formula  case  method  remark  q(EF = E_VBM), Al0.25Ga0.75N [e]  stable charge state at the CBM of Al0.25Ga0.75N [e]
near-interface N dangling bond back-bonded to two Si for Si3N4 on polar Al0.25Ga0.75N faces  a-Si3N4/Al0.25Ga0.75N(000-1) N-face, interface 2, 4.6 Å into the a-Si3N4  hybrid DFT (HSE06)  one site in one model; shallow levels aren't counted; the defect moves or rebonds away from this site  1  -1